crystal & symmetry & functional & result \\
\hline
In$_3$GaF$_6$ (indium gallium fluoride) & Fmmm & r²SCAN & electron density of states mass 1.2 m_e; effective density of conduction states at 300 K 3.4e+19 per cm³; distance to the next conduction band 1.81 eV; hole mass 0.68 m_e; hole density of states mass 2.6 m_e; effective density of valence states at 300 K 1e+20 per cm³ \\
MgO2 & Pa-3 & r²SCAN & electron density of states mass 15 m_e; effective density of conduction states at 300 K 1.4e+21 per cm³; distance to the next conduction band 0.00 eV; hole mass 4.0 m_e; hole density of states mass 9.0 m_e; effective density of valence states at 300 K 6.8e+20 per cm³ \\
BaHfN$_2$ (barium hafnium nitride) & P4/nmm & r²SCAN & electron density of states mass 1.0 m_e; effective density of conduction states at 300 K 2.5e+19 per cm³; distance to the next conduction band 0.10 eV; hole mass 0.84 m_e; hole density of states mass 3.0 m_e; effective density of valence states at 300 K 1.3e+20 per cm³ \\
Cl2 F1 Pm1 & R3m & r2SCAN+rVV10 & electron density of states mass 1.2 m_e; effective density of conduction states at 300 K 3.2e+19 per cm³; distance to the next conduction band 1.05 eV; hole mass 1.3 m_e; hole density of states mass 1.7 m_e; effective density of valence states at 300 K 5.8e+19 per cm³ \\
mottramite (PbCuVO$_4$(OH)) & - & r²SCAN & electron density of states mass 10 m_e; effective density of conduction states at 300 K 8.5e+20 per cm³; distance to the next conduction band of its spin 0.00 eV; hole mass 5.9 m_e; hole density of states mass 5.3 m_e; effective density of valence states at 300 K 3.1e+20 per cm³ \\
MnCrTiO$_6$ (manganese chromium titanium oxide) & P4$_2$nm & r2SCAN+U & electron density of states mass 1.5 m_e; effective density of conduction states at 300 K 4.7e+19 per cm³; distance to the next conduction band of its spin 0.05 eV; distance to the conduction bottom of the other spin 1.56 eV; hole mass 2.4 m_e; hole density of states mass 3.5 m_e \\
Cs$_2$SrCrCl$_6$ (cesium strontium chromium chloride) & I4/mmm & r2SCAN+U+rVV10 & electron density of states mass 4.3 m_e; effective density of conduction states at 300 K 2.2e+20 per cm³; distance to the next conduction band of its spin 2.03 eV; hole mass 2.3 m_e; hole density of states mass 5.0 m_e; effective density of valence states at 300 K 2.8e+20 per cm³ \\
O8 Pd1 Rb1 S2 & C2/m & r²SCAN & electron density of states mass 4.5 m_e; effective density of conduction states at 300 K 2.4e+20 per cm³; distance to the next conduction band of its spin 0.47 eV; hole mass 8.8 m_e; hole density of states mass 8.5 m_e; effective density of valence states at 300 K 6.2e+20 per cm³ \\
K3 Np1 O8 P2 & P2$_1$/m & r²SCAN & electron density of states mass 11 m_e; effective density of conduction states at 300 K 8.9e+20 per cm³; distance to the next conduction band of its spin 0.00 eV; distance to the conduction bottom of the other spin 0.78 eV; hole density of states mass 21 m_e; effective density of valence states at 300 K 2.4e+21 per cm³ \\
KLiMn2F6 & R3 & r2SCAN+U & electron density of states mass 0.41 m_e; effective density of conduction states at 300 K 6.6e+18 per cm³; distance to the next conduction band of its spin 1.51 eV; distance to the conduction bottom of the other spin 0.04 eV; hole mass 50 m_e; hole density of states mass 22 m_e \\
C12H11N3O3 & P-1 & r2SCAN+rVV10 & electron density of states mass 5.6 m_e; effective density of conduction states at 300 K 3.3e+20 per cm³; distance to the next conduction band 0.03 eV; hole mass 10 m_e; hole density of states mass 10 m_e; effective density of valence states at 300 K 8.5e+20 per cm³ \\
CeCrS3 & Pnma & r²SCAN & electron density of states mass 0.41 m_e; effective density of conduction states at 300 K 6.6e+18 per cm³; distance to the next conduction band of its spin 0.26 eV; distance to the conduction bottom of the other spin 0.08 eV; hole mass 6.5 m_e; hole density of states mass 5.9 m_e \\